Calculated properties

Compound; Space group; Theory; Remark; Result
monoclinic ordered Sn0.25Ge0.75Se; Pm, monoclinic; r2SCAN+rVV10 and r2SCAN; -; "largest longitudinal e 0.39 C/m²; largest longitudinal d 13.7 pC/N; largest shear d 16.2 pC/N; size of hydrostatic d 11.8 pC/N; largest longitudinal g 71.7 mV m/N; largest thickness coupling k2 2.0 %"
orthorhombic Ge2O3(SO4); Pmn21, orthorhombic; r²SCAN; signs depend on the cell's orientation; "second-harmonic coefficient (d32) 1.08 pm/V; second-harmonic coefficient (d33) -0.71 pm/V; second-harmonic coefficient (d31) -0.60 pm/V"